We ran r2SCAN on ordered Na0.75Li0.25AlTe2 [P-4] and found that its heat of formation is -0.83 eV per atom. When Ti5AlSn3 [P6_3/mcm] is calculated with r2SCAN, the heat of formation is -0.43 eV per atom. We ran r2SCAN on BeZnSi2As4 [Pc] and found that its heat of formation is -0.27 eV per atom. We ran vdW-DF3-opt2 on RbPb2I4Br [C2/m] and found that its heat of formation is -0.92 eV per atom. When Ba4SrH4(CN2)3 [P4/mbm] is calculated with HSEsol, the heat of formation is -0.77 eV per atom. We ran r2SCAN on Zr5CN4 [P6_3/mmc] and found that its heat of formation is -1.77 eV per atom. When K2Mo2O7 [P-1] is calculated with PBEsol, the heat of formation is -2.12 eV per atom. When YIr4B4 [P4_2/n] is calculated with r2SCAN, the heat of formation is -0.62 eV per atom.